gallium(III) arsenide, substitutional O on the As site adjacent to a vacancy on the Ga sublattice, in its lowest form at each charge by HSE06 hybrid DFT → defect relaxation volume in charge state -1 at E_F = E_VBM -29.8 Å3, relaxation volume for q = -1, E_F at the CBM -48.7 Å3, minimum dE_f/dε over defect orientations for biaxial tensile strain in the (001) plane, q = -1, E_F at the VBM 127 meV/%, max. slope of formation energy vs. (001) biaxial tensile strain across orientational variants of the defect, q = -1, E_F = VBM 168 meV/%, lowest slope of formation energy vs. tensile strain among defect orientations, uniaxial stress along [110], charge -1, Fermi level at the valence band maximum 30 meV/%, maximum strain derivative of the defect formation energy over orientations, uniaxial tension along [110], charge state -1, Fermi level at the VBM 134 meV/%
HfZrO4 (space group Pc), Al on Hf's site next to N on O's site, an ordered alloy, in its lowest form at each charge by HSE06 hybrid DFT (remark: not checked against measurements) → defect relaxation volume in charge state +3 at E_F = E_VBM 2.8 Å3, relaxation volume for q = +3, E_F at the CBM 8.1 Å3
aluminium nitride, substitutional Hf on the Al site adjacent to a vacancy on the Al sublattice, in its lowest form at each charge by HSE06 hybrid DFT (remark: not checked against measurements) → defect relaxation volume in charge state -2 at E_F = E_VBM 10.3 Å3, relaxation volume for q = -2, E_F at the CBM -3.7 Å3, formation energy shift per percent of tensile biaxial (001) strain, q = -2, at E_F = E_V -648 meV/%, lowest slope of formation energy vs. tensile strain among defect orientations, uniaxial stress along [100], charge -2, Fermi level at the valence band maximum -250 meV/%, maximum strain derivative of the defect formation energy over orientations, uniaxial tension along [100], charge state -2, Fermi level at the VBM -220 meV/%
zincblende SiGe (space group F-43m, #216), interstitial Mn, an ordered alloy, in the lowest form on its migration path by HSE06 hybrid DFT (remark: not checked against measurements) → defect relaxation volume in charge state +1 at E_F = E_VBM 9.5 Å3, relaxation volume for q = +1, E_F at the CBM 6.7 Å3
indium gallium zinc oxide (space group P2/m, #10), substitutional Li on the Zn site adjacent to substitutional Si on the Ga site, with its cations ordered, in its lowest form at each charge by HSE06 hybrid DFT (remark: not checked against measurements) → relaxation volume ΔV_rel of the 0 charge state -4.6 Å3, slope of the defect formation energy versus biaxial strain in the (001) plane (tensile positive) for charge state 0 108 meV/%, strain coefficient of the formation energy for uniaxial stress along [100], tension positive, charge state q = 0 12 meV/%
alpha-Al2O3 (space group R-3c), Cd on Al's site, in its lowest form at each charge by HSE06 hybrid DFT (remark: not checked against measurements) → defect relaxation volume in charge state -1 at E_F = E_VBM 12.4 Å3, relaxation volume for q = -1, E_F at the CBM 4.1 Å3, formation energy shift per percent of tensile biaxial (001) strain, q = -1, at E_F = E_V -449 meV/%, strain coefficient of the formation energy for uniaxial stress along [100], tension positive, charge state q = -1, E_F = VBM -157 meV/%
β-Si3N4 (space group P63/m), vacancy of N, in its lowest form at each charge by HSE06 hybrid DFT (remark: not checked against measurements) → defect relaxation volume in charge state -1 at E_F = E_VBM -2.9 Å3, relaxation volume for q = -1, E_F at the CBM -5.1 Å3, formation energy shift per percent of tensile biaxial (001) strain, q = -1, at E_F = E_V 291 meV/%, lowest slope of formation energy vs. tensile strain among defect orientations, uniaxial stress along [100], charge -1, Fermi level at the valence band maximum 20 meV/%, maximum strain derivative of the defect formation energy over orientations, uniaxial tension along [100], charge state -1, Fermi level at the VBM 148 meV/%
α-quartz SiO2 (space group P3221), F on O's site, in its lowest form at each charge by r2SCAN meta-GGA (remark: not checked against measurements) → defect relaxation volume in charge state +1 at E_F = E_VBM -2.7 Å3, relaxation volume for q = +1, E_F at the CBM 12.2 Å3, formation energy shift per percent of tensile biaxial (001) strain, q = +1, at E_F = E_V 19 meV/%, lowest slope of formation energy vs. tensile strain among defect orientations, uniaxial stress along [100], charge +1, Fermi level at the valence band maximum 5 meV/%, maximum strain derivative of the defect formation energy over orientations, uniaxial tension along [100], charge state +1, Fermi level at the VBM 15 meV/%
ruthenium metal, substitutional Be by r2SCAN meta-GGA (remark: the same calculation in PBEsol missed its lab check) → V_rel -2.9 Å3, rate of change of formation energy with (001) in-plane biaxial tensile strain 102 meV/%, dE_f/dε (uniaxial stress ∥ [100], tensile ε > 0) 38 meV/%
diamond cubic Si (space group Fd-3m), interstitial C next to interstitial H, in its lowest form at each charge by r2SCAN meta-GGA → relaxation volume ΔV_rel of the 0 charge state 9.5 Å3, minimum dE_f/dε over defect orientations for biaxial tensile strain in the (001) plane, charge state 0 -161 meV/%, largest (most positive or least negative) strain derivative of the formation energy among defect orientations, (001) biaxial tension, q = 0 95 meV/%, strain derivative of the defect formation energy for uniaxial stress along [110] (tensile strain positive), charge state 0, minimum over defect orientations -81 meV/%, strain derivative of the defect formation energy for uniaxial stress along [110] (tensile strain positive), charge state 0, maximum over defect orientations 94 meV/%
beta-gallia, substitutional N on the O site adjacent to substitutional Si on the Ga site, in its lowest form at each charge by r2SCAN meta-GGA (remark: not checked against measurements) → relaxation volume ΔV_rel of the 0 charge state -3.1 Å3, slope of the defect formation energy versus biaxial strain in the (001) plane (tensile positive) for charge state 0 31 meV/%, strain coefficient of the formation energy for uniaxial stress along [100], tension positive, charge state q = 0 -22 meV/%
4H-carborundum (space group P63mc, #186), substitutional Be on the Si site, in its lowest form at each charge by DD-r2SCAN (remark: not checked against measurements) → defect relaxation volume in charge state -2 at E_F = E_VBM -0.3 Å3, relaxation volume for q = -2, E_F at the CBM -1.3 Å3, formation energy shift per percent of tensile biaxial (001) strain, q = -2, at E_F = E_V 73 meV/%, strain coefficient of the formation energy for uniaxial stress along [100], tension positive, charge state q = -2, E_F = VBM 29 meV/%
cubic scandium(III) oxide, interstitial Na, in the lowest form on its migration path by r2SCAN meta-GGA (remark: not checked against measurements) → defect relaxation volume in charge state +1 at E_F = E_VBM 7.2 Å3, relaxation volume for q = +1, E_F at the CBM 8.6 Å3
alpha-quartz germanium oxide (space group P3121, #152), vacancy on the Ge sublattice adjacent to interstitial H, in its lowest form at each charge by DD-r2SCAN (remark: not checked against measurements) → defect relaxation volume in charge state -1 at E_F = E_VBM -15.6 Å3, relaxation volume for q = -1, E_F at the CBM -23.2 Å3, formation energy shift per percent of tensile biaxial (001) strain, q = -1, at E_F = E_V 110 meV/%, lowest slope of formation energy vs. tensile strain among defect orientations, uniaxial stress along [100], charge -1, Fermi level at the valence band maximum -21 meV/%, maximum strain derivative of the defect formation energy over orientations, uniaxial tension along [100], charge state -1, Fermi level at the VBM 118 meV/%
fcc Ir (space group Fm-3m), Re on Ir's site next to a vacancy of Ir, in the lowest form on its migration path by r2SCAN meta-GGA (remark: a rival form or path lies close; the same calculation in PBEsol missed its lab check) → V_rel -5.1 Å3
wurtzite GaN (space group P63mc), interstitial Ni, in the lowest form on its migration path by HSE06 hybrid DFT (remark: not checked against measurements) → relaxation volume ΔV_rel of the 0 charge state 12.8 Å3
dicopper oxide (space group Pn-3m, #224), interstitial Li, in the lowest form on its migration path by r2SCAN meta-GGA (remark: not checked against measurements) → defect relaxation volume in charge state +1 at E_F = E_VBM -8.6 Å3, relaxation volume for q = +1, E_F at the CBM -5.7 Å3
carbon (space group Fd-3m, #227), substitutional Cd, in its lowest form at each charge by HSE06 hybrid DFT → defect relaxation volume in charge state -1 at E_F = E_VBM 15.3 Å3, relaxation volume for q = -1, E_F at the CBM 14.5 Å3, formation energy shift per percent of tensile biaxial (001) strain, q = -1, at E_F = E_V -792 meV/%, lowest slope of formation energy vs. tensile strain among defect orientations, uniaxial stress along [110], charge -1, Fermi level at the valence band maximum -436 meV/%, maximum strain derivative of the defect formation energy over orientations, uniaxial tension along [110], charge state -1, Fermi level at the VBM -349 meV/%
germanium (space group Fd-3m, #227), Si_Ge at the (111) intrinsic stacking fault, charge 0 by r2SCAN (VASP) → relaxation volume at a bulk-like site far from the fault plane -3.3 Å3
aluminium, interstitial N, in the lowest form on its migration path by GGA-PBEsol (remark: this method missed its lab check) → V_rel 10.2 Å3
A-type lanthanum(III) oxide, substitutional Sc on the La site, in its lowest form at each charge by DD-r2SCAN (remark: not checked against measurements) → defect relaxation volume in charge state +1 at E_F = E_VBM -2.9 Å3, relaxation volume for q = +1, E_F at the CBM -2.4 Å3
zircon-type hafnium orthosilicate, vacancy on the Si sublattice adjacent to interstitial H, in its lowest form at each charge by DD-r2SCAN (remark: not checked against measurements) → defect relaxation volume in charge state -3 at E_F = E_VBM 9.0 Å3, relaxation volume for q = -3, E_F at the CBM -2.7 Å3, formation energy shift per percent of tensile biaxial (001) strain, q = -3, at E_F = E_V -123 meV/%, lowest slope of formation energy vs. tensile strain among defect orientations, uniaxial stress along [100], charge -3, Fermi level at the valence band maximum -70 meV/%, maximum strain derivative of the defect formation energy over orientations, uniaxial tension along [100], charge state -3, Fermi level at the VBM -47 meV/%
TiSi2 (space group Cmcm), off-center Ni on Ti's site by r2SCAN meta-GGA → ΔV_rel, 216-site supercell 0.4 Å3, separation between the defect atom and its nearest Si neighbour 2.17 Å, displacement of the Ni defect atom from its site center 0.72 Å, Bader charge of the Ni defect atom -0.53 e
elemental silver (space group Fm-3m, #225), Li_Ag at the (111) intrinsic stacking fault by r2SCAN (VASP) → relaxation volume at a bulk-like site far from the fault plane -1.8 Å3